First-principles data

[vdW-DF3-opt1] carbon tet (CCl4) (C2/c, #15), at 8 GPa: theoretical lowest direct band-gap energy E_dir = 3.843 eV
[EAM (force field)] PtCoAl (P-62m, #189): K0 = 151 GPa